[r2SCAN+rVV10 shifted to the HSE06 gap] C22H30O4S2Si2 (space group P-1): efficiency of an ideal solar cell 0.5 μm thick by direct absorption = 1.3 %
[r2SCAN+rVV10 shifted to the HSE06 gap] C15H10N4 (space group P-1): efficiency of an ideal solar cell 0.5 μm thick by direct absorption = 23.7 %